Within r2SCAN+rVV10, Ni3BiN (space group No. 194) is found to have a formation enthalpy of 0.33 eV/atom.

Within r2SCAN+rVV10, Mn3AlAs3 (space group I-4m2) is found to have a formation enthalpy of -0.36 eV/atom.